Within HSE06-D3(BJ)//r2SCAN+rVV10, a neutral P atom on Si's site in Si(001)-(2×1):H at an in-plane strain of +1.5% (2.44 nm² surface cell) (remark: r2SCAN+rVV10 missed its lab check; its electronic state is in doubt) is found to have an E_seg(9→6), negative = favourable of -0.02 eV and a segregation energy from the ninth atomic layer to the top atomic layer, with that site's H gone to the gas as ½ H2 (negative if favourable) of -0.60 eV.